[a mean-field microkinetic model on optB88-vdW//rev-vdW-DF2 (worse than guessing on published processes)] Rh growth on Rh(111) by thermal ALD, half-cycle A: Rh(CH2CHCH2)(CO)2, half-cycle B: CH3OH, doses: 10 Pa for 2 s then 100 Pa for 10 s, with 5 s purges (remark: this model missed its lab check; the model has no sink for the precursor's carbon, so any that stays limits growth; no growth of Rh, with solid C favoured; that may be false, as this functional puts deposition too far uphill): net Rh GPC at 100 °C = 0.00 atoms/nm²